Calculated properties

Formula & Functional & Remark & Result \\
\hline
Al on Mo's site in free-standing monolayer 2H-MoS2 & r2SCAN+rVV10 & not checked against measurements & neutral formation energy relative to fcc Al and bcc Mo 3.18 eV \\
C_ad on free-standing ML 2H-WS2 & rev-vdW-DF2 & the same atoms are lower as another defect; not checked against measurements & formation energy when neutral (from graphite) 5.97 eV \\
N on Se's site beside N on Se's site in the same plane in free-standing monolayer 2H-WSe2 & rev-vdW-DF2 & not checked against measurements & E_form (neutral, N2(g) and Se(s) reservoirs) 1.78 eV \\
Sn on B's site beside Cl on N's site in free-standing monolayer h-BN & rev-vdW-DF2 & depends on the cell's size; a lower bound, as the guest's own compounds aren't counted; not checked against measurements & formation energy when neutral (B-rich, with Sn from α-Sn and Cl from Cl2 gas) 4.00 eV; formation energy when neutral (N-rich, with Sn from α-Sn and Cl from Cl2 gas) 4.00 eV \\